## Al3PAsSb (space group P3m1)
PBEsol results
bulk modulus B: 68 GPa

## InGa5BAs7 (space group R3m), +1.5% uniaxial deformation along [0001]
PET-OMAD-S+D3(BJ) (machine-learned potential) results
strain energy per atom: 2.048 meV/atom
uniaxial stress (+ tensile, − compressive): 2.007 GPa

## Sc3HfZr2P6 (space group C2/m)
PBEsol results
remark: without LO-TO splitting
highest-frequency Γ mode without LO–TO splitting: 357 cm-1

## β-W-type Nb3In, +1% (110) biaxial strain, out-of-plane dimension fixed
PBEsol results
DOS near E_F (about ±0.2 eV): 1.583 states/eV per atom
strain energy per atom: 3.588 meV/atom
mean in-plane stress σ_∥ (positive = tensile): 3.093 GPa